| crystal | system | functional | remark | result |
|---|---|---|---|---|
| gaseous WCl2Br | name: bromodichlorotungsten | ωB97M-V//ωB97X-D3(BJ) | a ground state's spin is unsure | change in the cation's energy on relaxing from the neutral's geometry -0.28 eV |
| gaseous BH2(NEt2) | name: (diethylamino)borane | ωB97M-V//ωB97X-D3(BJ) | - | change in the cation's energy on relaxing from the neutral's geometry -0.39 eV |
| gaseous RuMe | name: methylruthenium | ωB97M-V//ωB97X-D3(BJ) | a ground state's spin is unsure | change in the cation's energy on relaxing from the neutral's geometry -0.03 eV |
| gaseous WHCl2 | name: dichlorohydridotungsten | ωB97M-V//ωB97X-D3(BJ) | - | change in the cation's energy on relaxing from the neutral's geometry -0.31 eV; change in the anion's energy on relaxing from the neutral's geometry -0.37 eV |
| gaseous Co(CO)(NO)(N2) | name: carbonyl(dinitrogen)(nitrosyl)cobalt | ωB97M-V//ωB97X-D3(BJ) | spin-contaminated; not a one-electron transition, so may not be a spectrum's first strong band | change in the cation's energy on relaxing from the neutral's geometry -0.42 eV |
| gaseous Mg(OMe)2 | name: dimethoxomagnesium | ωB97M-V//ωB97X-D3(BJ) | - | change in the cation's energy on relaxing from the neutral's geometry -0.25 eV |
| gaseous WO2F | name: fluorodioxotungsten | ωB97M-V//ωB97X-D3(BJ) | - | change in the cation's energy on relaxing from the neutral's geometry -0.52 eV; change in the anion's energy on relaxing from the neutral's geometry -0.17 eV |
| gaseous ZnMe(SiH3) | name: methyl(silyl)zinc | ωB97M-V//ωB97X-D3(BJ) | - | change in the cation's energy on relaxing from the neutral's geometry -0.48 eV |
| gaseous ScCp3 | name: tris(cyclopentadienyl)scandium | ωB97M-V//ωB97X-D3(BJ) | - | change in the cation's energy on relaxing from the neutral's geometry -0.15 eV; change in the anion's energy on relaxing from the neutral's geometry -0.18 eV |
| gaseous NHtBu | name: tert-butylaminyl radical | ωB97M-V//ωB97X-D3(BJ) | spin-contaminated | change in the cation's energy on relaxing from the neutral's geometry (the cation is rearranged) -4.95 eV |
| gaseous TeMe(SH) | name: methyl(sulfanyl)tellurium | ωB97M-V//ωB97X-D3(BJ) | - | change in the cation's energy on relaxing from the neutral's geometry -0.38 eV |
| gaseous RhCp(PF3) | name: (cyclopentadienyl)(trifluorophosphine)rhodium | ωB97M-V//ωB97X-D3(BJ) | a ground state's spin is unsure | change in the cation's energy on relaxing from the neutral's geometry -0.38 eV; change in the anion's energy on relaxing from the neutral's geometry -0.48 eV |
| gaseous PH2Et | name: ethylphosphine | ωB97M-V//ωB97X-D3(BJ) | - | change in the cation's energy on relaxing from the neutral's geometry -0.63 eV |
| gaseous TiO | name: titanium monoxide | ωB97M-V//ωB97X-D3(BJ) | - | change in the cation's energy on relaxing from the neutral's geometry -0.05 eV; change in the anion's energy on relaxing from the neutral's geometry -0.03 eV |
| gaseous SnCl3(OiPr) | name: trichloro(isopropoxo)tin | ωB97M-V//ωB97X-D3(BJ) | the ion is at best metastable | change in the cation's energy on relaxing from the neutral's geometry -0.77 eV |
| gaseous LaCl2I | name: dichloroiodolanthanum | ωB97M-V//ωB97X-D3(BJ) | - | change in the cation's energy on relaxing from the neutral's geometry -0.73 eV; change in the anion's energy on relaxing from the neutral's geometry -0.16 eV |
| gaseous MoCp(NH2)2 | name: diamido(cyclopentadienyl)molybdenum | ωB97M-V//ωB97X-D3(BJ) | a ground state's spin is unsure | change in the cation's energy on relaxing from the neutral's geometry -0.42 eV; change in the anion's energy on relaxing from the neutral's geometry -0.07 eV |
| gaseous GeH | name: germylidyne radical | ωB97M-V//ωB97X-D3(BJ) | - | change in the cation's energy on relaxing from the neutral's geometry 0.00 eV; change in the anion's energy on relaxing from the neutral's geometry -0.01 eV |
| gaseous ZrCl3Br | name: bromotrichlorozirconium | ωB97M-V//ωB97X-D3(BJ) | - | change in the cation's energy on relaxing from the neutral's geometry -0.56 eV; change in the anion's energy on relaxing from the neutral's geometry -0.53 eV |
| gaseous HfCl2(OMe)2 | name: dichlorodimethoxohafnium | ωB97M-V//ωB97X-D3(BJ) | - | change in the cation's energy on relaxing from the neutral's geometry -0.59 eV |
| gaseous BF3(NH3) | name: amminetrifluoroboron | ωB97M-V//ωB97X-D3(BJ) | - | change in the cation's energy on relaxing from the neutral's geometry (the cation is in loosely held pieces) -2.40 eV |
| gaseous HfCp(OH) | name: (cyclopentadienyl)(hydroxo)hafnium | ωB97M-V//ωB97X-D3(BJ) | spin-contaminated | change in the cation's energy on relaxing from the neutral's geometry -0.29 eV; change in the anion's energy on relaxing from the neutral's geometry -0.02 eV |
| gaseous InMeBr2 | name: dibromo(methyl)indium | ωB97M-V//ωB97X-D3(BJ) | - | change in the cation's energy on relaxing from the neutral's geometry -0.78 eV; change in the anion's energy on relaxing from the neutral's geometry -1.38 eV |
| gaseous MoF | name: molybdenum monofluoride | ωB97M-V//ωB97X-D3(BJ) | - | change in the cation's energy on relaxing from the neutral's geometry -0.06 eV |
| gaseous CH3CF2 | name: 1,1-difluoroethyl radical | ωB97M-V//ωB97X-D3(BJ) | - | change in the cation's energy on relaxing from the neutral's geometry -1.47 eV |
| gaseous BiF5 | name: bismuth pentafluoride | ωB97M-V//ωB97X-D3(BJ) | - | change in the cation's energy on relaxing from the neutral's geometry -1.46 eV; change in the anion's energy on relaxing from the neutral's geometry -0.85 eV |
| gaseous Sb(SiMe3)2 | name: bis(trimethylsilyl)antimony | ωB97M-V//ωB97X-D3(BJ) | a ground state's spin is unsure | change in the cation's energy on relaxing from the neutral's geometry -0.38 eV |
| gaseous InOCl | name: chlorooxoindium | ωB97M-V//ωB97X-D3(BJ) | - | change in the cation's energy on relaxing from the neutral's geometry -0.22 eV; change in the anion's energy on relaxing from the neutral's geometry -1.11 eV |
| gaseous PdF2 | name: palladium difluoride | ωB97M-V//ωB97X-D3(BJ) | a ground state's spin is unsure | change in the cation's energy on relaxing from the neutral's geometry -0.22 eV; change in the anion's energy on relaxing from the neutral's geometry -0.33 eV |
| gaseous ZnCl(OMe) | name: chloro(methoxo)zinc | ωB97M-V//ωB97X-D3(BJ) | - | change in the cation's energy on relaxing from the neutral's geometry -0.31 eV |
| gaseous CHF2CHF2 | name: 1,1,2,2-tetrafluoroethane | ωB97M-V//ωB97X-D3(BJ) | - | change in the cation's energy on relaxing from the neutral's geometry -1.22 eV |
| gaseous TeH(OEt) | name: ethoxohydridotellurium | ωB97M-V//ωB97X-D3(BJ) | - | change in the cation's energy on relaxing from the neutral's geometry -0.35 eV |